Calculated properties

Formula	Space group	Method	Result
monoclinic Au1 Nb1 V1	Cm	DFT (r2SCAN)	mean Bader basin volume (Nb) 15.6 Å³; mean Bader basin volume (V) 12.0 Å³; mean Bader basin volume (Au) 21.3 Å³
orthorhombic Cu5 Pt1 Zn6	Cmmm	DFT (r2SCAN)	mean Bader basin volume (Pt) 19.3 Å³; mean Bader basin volume (Cu) 12.6 Å³; mean Bader basin volume (Zn) 11.9 Å³